We ran rev-vdW-DF2 on the band of the symmetric Si-C stretch of CH3 bonded to Si (one mode per cell) at the reacting site after the step SiMe3(NMe2) → SiMe3* + NMe2* on bare β-Ga2O3(010) (1.4 nm² cell) (remark: the product may have lower forms) and found that its mean internuclear distance r of the bonds taking part in the stretch is 1.878 Å.

When MoB (space group I41/amd) ((101) top surface, current in that plane and perpendicular to [010], single crystal with fully diffuse surfaces) is calculated with r2SCAN + a Boltzmann size-effect model (remark: not checked against measurements; its bulk resistivity comes from a calculation that missed its lab check), the 295 K resistivity of a 5 nm-thick film is 30.5 μΩ cm, the 295 K resistivity of a 10 nm-thick film is 23.4 μΩ cm and the 295 K resistivity of a 20 nm-thick film is 19.7 μΩ cm.

When the wet-etch scission of the Si-O bond in the silicon oxynitride cluster Si(NH₂)₂(OH)-OSiH₃ by HF plus H₃PO₄ (extra explicit H2O: 3, etchant: 1 mol/L, preassociated, mechanism: associative) is calculated with ωB97M-V/SMD//B3LYP-D4 (remark: this method missed its lab check), the ΔG(INT4) vs. separated reactants (adduct, 25 °C) is -73.6 kJ mol⁻¹, the free energy of intermediate 5 (adduct) at 25 °C with respect to the separated reactants is -63.8 kJ mol⁻¹, the G_rel of the 6th TS (Si–O bond scission, T = 25 °C, zero at separated reactants) is -40.1 kJ mol⁻¹ and the relative Gibbs energy of the post-reaction complex (25 °C, separated reactants as zero) is -73.6 kJ mol⁻¹.

We ran LAK on r2SCAN geometries on an O atom (bonded to 2 In and 1 Ga; 3.83 Å from the defect) at an O vacancy holding one H (charge -1; as H on metal; the missing O was bonded to 1 In and 2 Ga; nearest metals Ga at 1.6 Å, In at 1.7 Å, Ga at 2.1 Å, In at 3.5 Å and In at 3.6 Å) in amorphous mixed oxide of indium, gallium and zinc in the atomic proportions 4:1:1 (remark: such values missed their lab check; a learned potential made the glass; it may ionize in a larger cell; metals trap two of the electrons, and in HSE06 such forms are almost never as stable as charge +1) and found that its ¹⁷O quadrupole coupling constant (C_Q) is 4.73 MHz.